Computed values

[HSE06 ΔSCF on r²SCAN+rVV10 geometries] hydroxylated wurtzite ZnO(0001), with 5.6 bridging OH per nm², surface Zn atom (bonded to 4 O; 1.4 Å below the adsorbate-free surface's top heavy atom; one of 3 alike) beside intact adsorbed SiMe2(NMe2)2, coverage 0.92 per nm² (remark: its lab check passed, but had no case like this; the slab has an unscreened polarization field; the slab's own field lowers the top's lines by roughly 0.2 eV against the substrate's; a bond of the surface opens): Zn 2p3/2 chemical shift referenced to the substrate's own Zn 2p3/2 line = 0.26 eV